Task: estimate the r2SCAN-D4/SMD//B3LYP-D4 result for germanium–germanium bond cleavage of GeH(GeH3)(OH)–GeH3 by HF with H3O⁺ in water, modelling germanium (associative route in 1 M pre-associated etchant with 3 extra explicit solvent waters) (remark: this method missed its lab check; in ωB97M-V/SMD it lies below a neighboring minimum, so is no barrier from that side).
Answer: Gibbs energy of the third transition state relative to the separated reactants (H transfer, 25 °C) 134.3 kJ/mol

Task: estimate the rev-vdW-DF2 result for the reaction RuCl4* + Si* → RuCl3* + SiCl* on Ru/Si-terminated CsCl-type RuSi(110) precovered with 14.4 Si per nm² (periodic surface cell of 0.97 square nanometres) (remark: this method missed its lab check on clean surfaces' barriers; the surface itself rearranges; an adsorbed state may be short-lived; only an estimate, as no saddle converged).
Answer: activation barrier from the separately adsorbed reactants 2.95 eV

Task: estimate the DFT-r2SCAN result for a Cl(O) center in monoclinic ZrO2 (defect charge +1, O site with CN = 3, C1 point symmetry).
Answer: mean distance from Cl to 2 Zr neighbours (for the defect's Cl) 2.435 Å and net spin moment 0 μB

Q: What does ωB97M-V/SMD//B3LYP-D4 give for the Ga(OH)2(H2O)-PH2 + H2O2 reaction in water (Ga–P bond oxidation, cluster model of GaP) (3 extra explicit H2O, [etchant] = 1 M, multistep oxidation pathway) (remark: this method missed its lab check; the change with temperature is unreliable; probably too high, as this functional overestimates saddles with a long O-O bond; the metal has fewer neighbors than in many solids, so may react far more easily than its film; the metal may hold too few waters; ωB97M-V's barriers on metals are below measured ones)?
A: The Gibbs energy barrier at 80 °C (largest rise from the reactants or any minimum reached first) is 107.0 kJ/mol and the log10 of the Eyring rate per bond in s⁻¹ (80 °C, 1 mol/L of etchant) is -3.0.

Q: What does r2SCAN with HSE06 band edges give for Au on Ta's site in ferroelectric LiTaO3 in R3c (in the growth that favours it most, with chemical potentials relative to the elements of 0 eV for Au and -8.51 eV for Ta) (remark: not checked against measurements)?
A: The formation energy with Fermi level at valence band top (charge -3) is 12.93 eV, the formation energy with Fermi level at valence band top (charge -4) is 16.54 eV and the formation energy with Fermi level in mid gap is 3.79 eV.

Q: What does rev-vdW-DF2 give for diffusion of the pair of substitutional S and a vacancy on Al sites along the coincidence interface of Al3Sc(111) with two sheets of graphene (cell matching 3:16, misorientation 30°, strain on graphene 1.8%/1.8%) (remark: the same calculation in r2SCAN missed its lab check; an idealized interface)?
A: The migration barrier (along [10-1]) is 1.46 eV, the migration barrier (along [-12-1]) is 1.46 eV, the migration barrier in the easiest direction minus the bulk's is 0.22 eV and the migration barrier in the easiest direction minus the bulk's, plus the segregation energy is -1.50 eV.

Q: What does DFT-r2SCAN give for an extra Rh atom in amorphous silicon oxycarbide with 9% C and no H (charge -1, Fermi level at mid-gap, mean over cells' lowest sites) (remark: not checked against measurements; the glass is a bond-switching model)?
A: The solution energy (against bulk Rh) is 3.05 eV and the solution energy (against a free Rh atom) is -2.35 eV.

Q: What does r2SCAN on r2SCAN+rVV10 geometries give for the adsorbed product of the step O-H* + WF6 → O-WF5* + HF on 4H-SiC(0001) with a monolayer of OH (one on each top Si site) (surface coverage 1.02 nm⁻²) (remark: an idealized termination; the product may have lower forms)?
A: The shift of the vacuum level by the adsorbate (relative to the adsorbate-free surface) is 0.82 eV.

Q: What does DFT-r2SCAN give for a Li(i) center in Pb2ZrTiO6 in R3m (remark: this charge state isn't settled)?
A: The distance from the Li atom to its nearest neighbour, O (charge 0) is 1.98 Å.

Task: estimate the r2SCAN ΔSCF on r2SCAN+rVV10 geometries result for a C atom (bonded to 3 H and C; one of 2 alike) of intact adsorbed Hf(MeCp)2Me(OMe) on Ru(0001)-(2×2) with 0.25 ML of O in hcp sites (surface coverage 0.57 nm⁻²) (remark: not checked against measurements; at best metastable, as a reacted form is lower).
Answer: core-level C 1s binding-energy shift (relative to C bonded to 3 H and C in gaseous Hf(MeCp)2Me(OMe), after adding the adsorbate-free surface's work function) -0.80 eV, initial-state part of the C 1s shift (relative to C bonded to 3 H and C in gaseous Hf(MeCp)2Me(OMe), after adding the adsorbate-free surface's work function) 1.60 eV and final-state (screening) part of the C 1s shift (relative to C bonded to 3 H and C in gaseous Hf(MeCp)2Me(OMe), after adding the adsorbate-free surface's work function) -2.40 eV

Q: What does TASK give for interstitial H near the interface of SiO2 on the polar faces of 4H-SiC (model 3) (2.4 Å into the amorphous SiO2 from interface 2, the C face, (000-1), of 4H-SiC against SiO2, bonded to 1 O at charge +1, bonded to 1 O at charge -1) (remark: one site in one model; shallow levels aren't counted; includes a wider rearrangement of the stack; its rebonding leaves an atom further out short of a bond; involves a charge that breaks a bond of the interface's own; the H stays a proton, with its electrons on the stack's own atoms)?
A: The stable charge with the Fermi level at the VBM of 4H-SiC is 0.00 e and the stable charge with the Fermi level at the CBM of 4H-SiC is -1 e.

Task: estimate the HSE06 on r2SCAN geometries result for an O atom (bonded to 4 In at 2.13 to 2.31 Å) in amorphous In-Ga-O with In:Ga = 3:1 (pristine, quenched model 5) (remark: such values missed their lab check; a learned potential made the glass).
Answer: quadrupole coupling C_Q of ¹⁷O 2.12 MHz

Task: estimate the B3LYP-D4/C-PCM result for the wet-etch step in which aqueous OH⁻ breaks the Si-H bond of the silicon model cluster Si(SiH3)3-H (6 additional explicit water molecules, 1 M etchant, associative mechanism) (remark: this method missed its lab check).
Answer: Gibbs energy rise at 25 °C (between the two points that set ωB97M-V's barrier) 91.4 kJ/mol

Task: estimate the LAK on r2SCAN geometries result for an O atom (neighbours Ga at 1.82 Å (which has 3 O), In at 2.15 Å (5 O), In at 2.20 Å (6 O); 3.65 Å from the defect) at an O vacancy holding one H (charge 0; as H on metal; the missing O was bonded to 1 In, 1 Ga and 2 Zn; nearest metals Zn at 1.9 Å, Ga at 1.9 Å, Zn at 2.4 Å, In at 2.4 Å and Ga at 2.6 Å) in amorphous In-Ga-Zn oxide (In:Ga:Zn = 3:2:1) (remark: a learned potential made the glass; this form is never the stable one in HSE06).
Answer: net s spin on the atom (in its PAW sphere) 0.003 electrons and net p spin on the atom (in its PAW sphere) 0.064 electrons

Q: What does LAK on r2SCAN geometries give for an O atom (bonded to 1 In, 1 Ga and 2 Zn; 3.39 Å from the defect) at an O vacancy holding two H (charge +2; as one H on metal and a hydroxyl; the missing O was bonded to 4 Zn; nearest metals Zn at 1.9 Å, Zn at 1.9 Å, Zn at 2.0 Å, Zn at 2.0 Å and Ga at 3.6 Å) in In-Ga-Zn oxide (amorphous, 5:1:6 metal atomic ratio) (remark: such values missed their lab check; a learned potential made the glass)?
A: The quadrupole coupling C_Q of ¹⁷O is -1.36 MHz.

Q: What does r2SCAN on HSE06 geometries give for Ba on Hf's site next to interstitial F in monoclinic HfO2 in P21/c (charge 0, spin 1/2, about C1 symmetry, nucleus: O with 3 Hf at 2.05 to 2.16 Å and 1 O at 2.33 Å, 2.33 Å from the atom with the most spin) (remark: a lower, rearranged state exists)?
A: The quadrupole coupling eQVzz/h of ¹⁷O is -2.56 MHz and the net spin on the atom (in its Voronoi cell) is 0.199 electrons.